Simulation summary

formula	space group	system	theory	remark	result
perovskite barium zirconium sulfide	-	-4.5% biaxial strain in the (010) plane, other dimensions held	PBE	doubtful	E(ε) − E(0) 56.35 meV atom⁻¹
CoNiGeSi	Pmc21	+3% uniaxial strain along [100]	PET-MAD-S 1.6 (machine-learned potential)	-	E(ε) − E(0) 3.473 meV atom⁻¹; applied uniaxial stress (σ > 0 for tension) 3.033 GPa
Cs2CdSe2O6	R-3m	+1.5% biaxial strain in the (10-10) plane	LDA	-	E(ε) − E(0) 1.718 meV atom⁻¹; mean biaxial stress (tension positive) 1.193 GPa
YGaAlN3	Imm2	+1.6% biaxial strain in the (001) plane	PBEsol	-	E(ε) − E(0) 7.224 meV atom⁻¹; mean biaxial stress (tension positive) 6.656 GPa